DFT results

At the one-shot HSE06 on r2SCAN+rVV10 orbitals and geometries level, an unsupported 2-cation-layer (111) slab cleaved from ferroelectric o-ZrO₂ (Pca21) (polarization along c, 1 OH⁻ adsorbed on the positive surface and 1 H⁺ on the negative surface per 46 Å² cell) (remark: not checked against measurements; sensitive to the arrangement of H; the k-mesh can miss a band edge) shows an electron affinity (from the bulk band edge, polarization's positive face) of 2.03 eV and an electron affinity (from the bulk band edge, polarization's negative face) of 1.71 eV.

According to r2SCAN+rVV10, an unsupported 6-cation-layer (001) slab cleaved from ferroelectric o-Hf₀.₅Zr₀.₅O₂ (Pca21) (P along c, Hf and Zr ordered on alternate planes, F⁻ adsorption on the positive side and F-for-O substitution on the negative side, 1 of each per 26 Å²) (remark: not checked against measurements; the k-mesh can miss a band edge) has an electron affinity (from the bulk band edge, polarization's positive face) of 2.19 eV and an electron affinity (from the bulk band edge, polarization's negative face) of 3.11 eV.

According to HSE06 on r2SCAN+rVV10 geometries, an unsupported 4-cation-layer (100) slab cleaved from ferroelectric o-HfO₂ (Pca21) (polar along c, each face carrying 2 × 2 F in place of 2 O per 25 Å²) (remark: not checked against measurements; the k-mesh can miss a band edge) has an electron affinity (from the bulk band edge, mean of both faces) of 4.21 eV.

According to one-shot HSE06 on r2SCAN+rVV10 orbitals and geometries, an isolated slab of 2 cation layers cleaved from bulk brookite TiO₂ parallel to (010) (indices in the a, b, c = 9.2, 5.4, 5.1 Å setting, adsorbate-free) (remark: not checked against measurements; the film left that phase as it relaxed, and what it became depends on the search; one-shot gaps come out too wide in this compound; the k-mesh can miss a band edge) has an electron affinity (mean of both faces) of 3.82 eV and a calculated band gap (counting any surface states) of 5.5 eV.

At the r2SCAN+rVV10 level, an unsupported (10-10) nanosheet of 6 cation layers taken from the wurtzite polymorph of ZnO (P6_3mc) (2-by-1 cell, both faces clean) (remark: not checked against measurements; the k-mesh can miss a band edge) shows an electron affinity (from the bulk band edge, mean of both faces) of 5.06 eV.